Calculated properties

With AM05, we obtain for oxygen-site fluorine (F(O)) (2-fold site) in Al5N3O3 in Pmm2, orthorhombic (1 in 12) (remark: doubtful: it includes the strain energy of another functional's geometry) a substitution energy of 1.36 eV.
Calculations on a sheet of H3OBr with r²SCAN+D3(BJ)-ATM yield a calculated widest gap near the Fermi level of 5.994 eV and a calculated gap between filled and empty levels of 5.994 eV.